Pt4Hf3Si4 (C2/m)
functional: r2SCAN meta-GGA
DOS within ~0.4 eV of EF: 0.282 states/eV per atom

Bi2Rh3Se2 (C2/m)
functional: HSE06 hybrid DFT
DOS within ~0.4 eV of EF: 0.257 states/eV per atom

TiSi4TaC6 (P3m1), point defect Ga_Si (site 1 of 4), 1 in 16
functional: DFT (PBEsol)
DOS within ~0.4 eV of EF: 0.172 states/eV per atom

Pt3RhLa2Si4 (P-4m2), point defect Ni_Si (site 3 of 3), 6.25% Ni
functional: r2SCAN meta-GGA
remark: doubtful: the average over energy may be far from the value at the Fermi level itself, and can even change the other way
DOS within ~0.4 eV of EF: 0.482 states/eV per atom

MnCo2Ge (Fm-3m), Pd substituting for Ge, 1 in 8
functional: r2SCAN meta-GGA
DOS within ~0.4 eV of EF: 0.449 states/eV per atom
spin polarization ratio near the Fermi energy: 23.36 %
total spin moment per cell: 41.84 μ_B
largest on-site spin moment: 3.321 μ_B

Cu4Sn3Bi (Pmm2), Sb substituting for Bi, 1 in 4
functional: HSEsol
DOS within ~0.4 eV of EF: 0.305 states/eV per atom

W2SeTe3, sheet
functional: DFT (PBEsol)
DOS within ~0.4 eV of EF: 0.252 states/eV per atom

Y5AgZn2 (Fmmm)
functional: HSE06 hybrid DFT
DOS within ~0.4 eV of EF: 0.828 states/eV per atom

diyttrium carbide electride
functional: DFT (PBEsol)
DOS within ~0.4 eV of EF: 0.820 states/eV per atom

pentatitanium trisilicide (I4/mcm), neutral point defect B_i, 32-atom cell
functional: HSE06 hybrid DFT
DOS within ~0.4 eV of EF: 0.684 states/eV per atom

Sc8Se (P-62m), neutral point defect Va_Sc (12-fold site), 27-atom cell
functional: DFT-LDA
DOS within ~0.4 eV of EF: 1.310 states/eV per atom

FeNi6 (I4/mmm)
functional: BLYP
DOS within ~0.4 eV of EF: 1.257 states/eV per atom
spin polarization ratio near the Fermi energy: -60.45 %
largest on-site spin moment: 2.520 μ_B

LaScAl2 (Fm-3m), Y substituting for Sc, 1 in 8
functional: HSE06 hybrid DFT
DOS within ~0.4 eV of EF: 0.340 states/eV per atom

PtCaRa2O6 (Fm-3m)
functional: mBEEF
DOS within ~0.4 eV of EF: 0.665 states/eV per atom

RuNb2 (P-3m1), neutral point defect Va_Nb (next to 3 Nb and 5 Ru), 54-atom cell
functional: DFT-LDA
DOS within ~0.4 eV of EF: 0.662 states/eV per atom

Co2Rh (Fd-3m), neutral point defect Va_Rh, 24-atom cell
functional: r2SCAN meta-GGA
DOS within ~0.4 eV of EF: 0.781 states/eV per atom
spin polarization ratio near the Fermi energy: -67.59 %
total spin moment per cell: 37.57 μ_B
largest on-site spin moment: 2.091 μ_B